DD-PBE0 on HSE06 geometries gives Ta replacing Zr (Ta_Zr) in monoclinic ZrO₂ (charge 0, spin 1/2, about C1 symmetry, nucleus: Zr with 7 O at 2.06 to 2.27 Å, 3.47 Å from the atom with the most spin) (remark: not checked against measurements) a ⁹¹Zr quadrupole coupling constant CQ of -23.8 MHz.

r²SCAN on HSE06 geometries predicts that a N–W defect pair (N_O–W_Hf) in ordered Hf₀.₅Zr₀.₅O₂ (space group Pc) (polar orthorhombic phase, Hf and Zr in alternate (001) planes, charge -1, spin 1, on the O site with 2 Hf and 2 Zr at a mean 2.19 Å, about C1 symmetry, nucleus: Zr with 6 O at 2.07 to 2.27 Å and 1 N at 2.09 Å, 3.4 Å from the atom with the most spin) (remark: not checked against measurements) has a ⁹¹Zr quadrupole coupling constant CQ of 28.2 MHz.